Computed values

Task: estimate the r2SCAN result for an Ru atom dissolved interstitially in amorphous Ta50Si20N30 (seeded in the largest open-volume sites and relaxed, site-averaged) (remark: a learned potential made the glass).
Answer: Ru Bader charge in the transition state for the lowest-barrier migration hop -0.97 e, Bader volume of Ru at the transition state of the easiest hop 18.3 Å^3, magnetic moment of Ru at the saddle point of the jump with the lowest migration barrier 0.0 μB and minimum Ru–neighbour separation at the saddle point of the most facile hop 2.18 angstrom

Q: What does r2SCAN give for the Ti(0001)/Ru(0001) heterojunction (both hcp) (most stable of 3 small trial structures, stack order bottom-up, domain matching of 13:16 surface cells, strains within 1.1%, 14° in-plane rotation between close-packed directions, random site exchange of ~25% of atoms between the two interfacial planes) (remark: the mixing is imposed, and needn't be stable)?
A: The Ti–Ru distance of closest approach at the interface with Ru on top of Ti is 2.28 angstrom.

Q: What does RPBE//r2SCAN+rVV10 give for the reaction C2H2(g) → C2H2* (addition to dangling bonds; one C atom bonds to each site) at the two atoms of one dimer (bare Si and bare Si) on otherwise H-covered 3C-SiC(001)-2×1 (A = 1.52 nm² per surface cell) (remark: not checked against measurements)?
A: The energy change on going from the separated reactants to the product is -2.79 eV.

Q: What does transition-state theory on HSE06-D3(BJ)//r2SCAN+rVV10 give for the reaction O-[C2H6ClSi]* + MoO2Cl2 → O-MoOCl2(O[C2H6ClSi])* at a full inhibitor layer of dichlorodimethylsilane (bound by SiMe2Cl2 + H* → SiC2H6Cl* + HCl; 3.6 per nm²), less one molecule per cell, on amorphous Al2O3 with 7.2 OH/nm² (1.11 nm² supercell, gas pressure 10 Pa) (remark: not checked against measurements; one patch of a glass that a learned potential made; the slab has a lower form; with estimated vibrations)?
A: The Arrhenius activation energy referenced to the adsorbed state at 400 °C is 1.00 eV, the log10 of the forward rate constant from the adsorbed state (s⁻¹) at 400 °C is 3.9, the log kb (base 10, backward reaction, s⁻¹) at 400 °C is 2.2 and the log10 of forward reaction events per site per second at 400 °C, disregarding the reverse reaction is -3.2.